rhombohedral LaAlO3 in R-3c, Pd on Al's site; HSE06; nearest-neighbour Pd–O distance, charge state -3 2.06 Å; off-center displacement of Pd (charge state -3) 1.00 Å
ceria (cerium dioxide) in Fm-3m, No. 225, palladium at an interstitial site (Pd_{i}); r2SCAN; nearest-neighbour Pd–O distance, charge state +2 2.06 Å; nearest-neighbour Pd–O distance, charge state +1 2.21 Å; nearest-neighbour Pd–O distance, charge state -1 2.36 Å
tausonite (STO), substitutional palladium impurity at the strontium site (PdSr); DD-RSH-CAM; nearest-neighbour Pd–O distance, charge state -1 2.34 Å; off-center displacement of Pd (charge state -1) 0.43 Å; nearest-neighbour Pd–O distance, charge state -2 2.75 Å; off-center displacement of Pd (charge state -2) 0.13 Å